Calculated properties

In2Al2AsSb3 (Cm), neutral As-on-Al antisite (site 2 of 4), 48-atom cell by HSE06 => calculated E$_{LUMO}$ − E$_{HOMO}$ 0.000 eV, net magnetic moment of the simulation cell (spin only) 0.000 μB, maximum local spin moment 0.000 μB